tetragonal Hg4SSe3 in P-4m2 was studied in PET-MAD-S 1.6 (machine-learned potential), where its lowest optical phonon at the zone centre (negative if imaginary) equals 18.95 cm⁻¹.
Within LDA, CdGaAsS in R3m (+1% biaxial strain in the (0001) plane) is found to have an energy relative to the unstrained cell of 1.903 meV/atom and a mean in-plane stress, positive in tension of 1.351 GPa.
Within PET-OMAD-S (machine-learned potential), orthorhombic Ga2AlPN2 in Imm2 is found to have a volume of 13.7 Å³/atom.
orthorhombic Mo5RuRhAl in Pmm2 was studied in HISS, where its calculated band gap equals 0.00 eV.
Within r2SCAN, monoclinic VTaGe4 in C2/m is found to have a lattice constant a of 8.974 Å, a lattice constant b of 3.320 Å, a lattice constant c of 6.645 Å, a density of 9.432 g/cm³, a mean distance to the nearest neighbour of 2.683 Å and a β of the conventional cell of 111.7 °.
tetragonal V4Al3 in I4/mmm was studied in PET-OMat-S (machine-learned potential), where its bulk modulus equals 143 GPa.
Within r2SCAN, hexagonal YHfPt4Si2 in P-6m2 (at the lattice parameters of YHfPt4Ga2) is found to have a mean distance to the nearest neighbour of 2.662 Å and a mean distance from the Si site to its 6 nearest neighbours of 2.588 Å.
Within PBEsol, orthorhombic AuSn2 in Pnnm ((010)-plane biaxial strain: +4.5%, cell clamped out of plane) is found to have a lowest optical phonon at the zone centre (negative if imaginary) of 41.70 cm⁻¹.
Within vdW-DF3-opt1, Cu2Ag in Cmcm is found to have a density of states within about 0.2 eV of the Fermi level of 0.320 states/eV per atom.
Within HISS, orthorhombic ZrTiN2O in Fmm2 is found to have a calculated band gap of 2.71 eV.
rhombohedral Li2CN2 in R-3m was studied in PBEsol, where its static permittivity equals 5.7.
trigonal Cd4HgZnTe6 in P3m1 was studied in TASK, where its hole mass (harmonic mean over directions) equals 0.257 m_e.
Within TM, trigonal In4Al2AsSb5 in P3m1 is found to have a volume of 31.5 Å³/atom.
Within rMS-RPBEl, ZnIn2GeO6 in R3 is found to have a calculated smallest direct gap of 1.669 eV.
Within GW (G0W0@HSE06), tetragonal CdSnZn2Te4 in I-4 (under uniaxial strain of +1.5% in the [001] direction, other dimensions fixed) is found to have a calculated band gap of 1.24 eV.
rhombohedral Sb2S2Se in R-3m (-0.75% biaxial strain parallel to (0001)) was studied in r2SCAN+D3(BJ) (remark: doubtful), where its energy relative to the unstrained cell equals 0.944 meV/atom.
Within MS2, cubic TaZrMo4 in F-43m is found to have a density of states within about 0.2 eV of the Fermi level of 0.624 states/eV per atom.
Within PBEsol, tetragonal scheelite BiVO4 in I41/a (-1% biaxial strain in the (001) plane) is found to have an energy relative to the unstrained cell of 1.782 meV/atom and a mean in-plane stress, positive in tension of -2.294 GPa.
Within r2SCAN+D3(BJ), BaSr3CaO5 in Cm (remark: doubtful: it includes the strain energy of another functional's geometry) is found to have an energy of mixing from BaSr4O5 and BaCa4O5 in the C2/m structure of 11.85 meV/atom.
Within rVV10, trigonal V2PtS2Se4 in P3m1 is found to have an energy of formation of -0.58 eV/atom.
orthorhombic ZnB2O4 in Cccm was studied in HSE06, where its energy of formation equals -2.02 eV/atom.
Within HSE06, hexagonal NaLiO2 in P6_3/mmc is found to have a calculated smallest direct gap of 3.590 eV.
Within optB88-vdW, monoclinic Co2AlNi2 in C2/m is found to have a net moment of 0.61 μB/atom.
ZrTiNb2N4 in Pmmm was studied in r2SCAN, where its density of states within about 0.2 eV of the Fermi level equals 0.450 states/eV per atom.